Simulation summary

r²SCAN run on rocksalt MgO, Mg-site B paired with Mg-site Sc, charge state -1, Cs symmetry finished: boron–oxygen bond distance in the defect center = 1.381 Å, net integrated spin magnetization = 1 Bohr magnetons